crystal  space group  theory  remark  E_form [eV atom⁻¹]
Sn₄STe₃  R3m  DFT-LDA  doubtful: it includes the strain energy of another functional's geometry  -0.31